DFT results

Calculations on ScHfAl4 [F-43m] with r²SCAN yield a density of states within about 0.2 eV of the Fermi level of 0.314 states/eV per atom.